1. tetragonal La2Tl in I4/mmm, (001) surface plane: DFT-PBE surface energy per unit area 0.54 J/m²